Simulation summary

crystal, space group, functional, result
KGaSe2, I4/mcm, GGA-PBEsol, elastic modulus C13 9.12 GPa; elastic modulus C33 86.52 GPa; elastic modulus C44 13.14 GPa; Poisson's ratio (Hill) 0.242; v_L (polycrystal) 3.295 km/s; S-wave velocity of the polycrystalline material 1.922 km/s
InAl4N5, R-3m, GGA-PBEsol, elastic modulus C13 76.69 GPa; elastic modulus C33 585.3 GPa; elastic modulus C44 157.3 GPa; Poisson's ratio (Hill) 0.205; v_L (polycrystal) 9.491 km/s; S-wave velocity of the polycrystalline material 5.781 km/s
LaPdGaSn, R3m, GGA-PBEsol, elastic modulus C13 57.29 GPa; elastic modulus C33 95.38 GPa; elastic modulus C44 50.09 GPa; direction-averaged Drude plasma frequency 4.071 eV; Drude ħω_p (ab-plane component) 4.335 eV; unscreened plasma frequency along c 3.485 eV
Cu2ZnI4, I-42m, GFN1-xTB (tight binding), elastic modulus C13 14.67 GPa; elastic modulus C33 32.55 GPa; elastic modulus C44 15.21 GPa; Poisson's ratio (Hill) 0.251; v_L (polycrystal) 2.646 km/s; S-wave velocity of the polycrystalline material 1.525 km/s
Cs2LiGaCl6, P-3m1, GGA-PBEsol, elastic modulus C13 2.76 GPa; elastic modulus C33 38.83 GPa; elastic modulus C44 3.39 GPa; Poisson's ratio (Hill) 0.281; v_L (polycrystal) 2.615 km/s; S-wave velocity of the polycrystalline material 1.444 km/s
La2PbSnO6, R-3, r²SCAN, elastic modulus C13 45.57 GPa; elastic modulus C33 127.7 GPa; elastic modulus C44 35.23 GPa; Poisson's ratio (Hill) 0.311; v_L (polycrystal) 4.622 km/s; S-wave velocity of the polycrystalline material 2.420 km/s
NbRuMo, P3m1, GGA-PBEsol, elastic modulus C13 158.6 GPa; elastic modulus C33 433.9 GPa; elastic modulus C44 95.22 GPa; direction-averaged Drude plasma frequency 6.633 eV; Drude ħω_p (ab-plane component) 6.386 eV; unscreened plasma frequency along c 7.101 eV
BaSrCa2O2Se2, P3m1, GGA-PBEsol, elastic modulus C13 39.58 GPa; elastic modulus C33 73.70 GPa; elastic modulus C44 24.48 GPa; Poisson's ratio (Hill) 0.326; v_L (polycrystal) 4.334 km/s; S-wave velocity of the polycrystalline material 2.204 km/s